Compound	Symmetry	Case	Functional	Remark	Result
intermetallic Rh$_5$PdSn$_3$	P6$_3$/mcm	-	DFT (r2SCAN)	-	distance between the nearest rhodium and tin atoms 2.57 Å; shortest Pd–Pd distance 2.77 Å; shortest Rh–Rh distance 2.77 Å
Sr3CaIr2O9	P21/c	-	hybrid DFT (HSE06)	-	computed smallest direct band-gap energy E$_g$,dir 0.76 eV
tantalum niobium copper silicide TaNb$_4$Cu$_4$Si$_4$	I4/m	-	DFT (r2SCAN)	metallic, and in good metals electrons carry most of the heat	B/G 1.77; longitudinal sound velocity 6.48 km/s; transverse elastic wave velocity v$_t$ 3.68 km/s; mean sound velocity v$_m$ 4.09 km/s; Debye temperature 502 K; glass limit of κ$_{lat}$ 1.3 W/mK
intermetallic CoAgAl$_2$	P4/mmm	-	DFT (r2SCAN)	-	volume 14 Å³/atom
palladium bismuth selenide Pd$_3$Bi$_2$Se$_2$	I2$_1$3	-	DFT (r2SCAN)	-	reflectance at 450 nm 52 %; reflectance at 550 nm 48 %; reflectance at 633 nm 51 %; reflectance at 650 nm 52 %
intermetallic V$_2$RhGa	I4/mmm	-	DFT (r2SCAN)	-	incompressibility 201 GPa
Sr3Pt2Ga3	Cmcm	-	DFT (r2SCAN)	-	spectral width of the indefinite-permittivity range 0.00 eV; average interband ε₂ between 800 and 2500 nm 37
lead phosphide PbP$_7$	P2$_1$/c	-	DFT (r2SCAN)	-	G-modulus 23.2 GPa; Young's modulus 56.6 GPa; Poisson ratio (ν) 0.22; density 3.91 g/cm³; modulus of hydrostatic compression 30.6 GPa; universal anisotropy 1.6
platinum indium germanide PtInGe	C2/m	-	DFT (r2SCAN)	-	elastic constant C$_{11}$ 230 GPa; elastic constant C$_{12}$ 99.6 GPa; elastic constant C$_{13}$ 72.7 GPa; elastic constant C$_{22}$ 144 GPa; elastic constant C$_{23}$ 84.2 GPa; elastic constant C$_{33}$ 155 GPa
thallium calcium manganese bromide TlCaMnBr$_5$	C2/c	-	r2SCAN+U+rVV10	-	thallium electric field gradient (V$_{zz}$) 13.9 ×10²¹ V/m²; asymmetry parameter of the electric field gradient at Tl 0.10; calcium electric field gradient (V$_{zz}$) -2.29 ×10²¹ V/m²; asymmetry parameter of the electric field gradient at Ca 0.09; Ca quadrupolar coupling constant C$_Q$ (absolute value) 2.26 MHz; highest Ca NQR frequency 0.483 MHz
Pa$_2$GeS$_6$	Pnnm	-	r2SCAN+rVV10	-	distance between the nearest germanium and sulfur atoms 2.63 Å; distance between the nearest protactinium and sulfur atoms 2.64 Å
FeSeS	P2/m	-	DFT (r2SCAN)	-	formation energy from the elements -0.4 eV/atom
intermetallic Ba$_2$AgZn$_2$	C2/m	-	DFT (r2SCAN)	-	average Bader volume of Ba 32.4 Å^3; average Bader volume of Ag 31.6 Å^3; average Bader volume of Zn 30.9 Å^3
calcium chromium vanadium oxide Ca$_2$CrVO$_7$	Cm	-	r2SCAN+U shifted to the HSE06 gap	-	static refractive index n(0) 1.92; high-frequency dielectric constant 3.70; real part of the complex refractive index at 589 nm 1.98; zero-frequency electronic birefringence Δn(0) 0.082; birefringence at 589 nm 0.088; lowest photon energy with direct absorption coefficient α$_{dir}$ ≥ 1 μm⁻¹ 3.72 eV
KNaEuNbO5	P4/nmm	151Eu Mössbauer spectrum	DFT (r2SCAN)	-	isomer shift (IS) at the Eu site relative to EuF$_3$ 0.4 mm/s
intermetallic Nb$_2$V	I4/mmm	-	DFT (r2SCAN)	-	slope of ln(magnetic moment) vs. ln(volume) 4.23; modulus of hydrostatic compression 152 GPa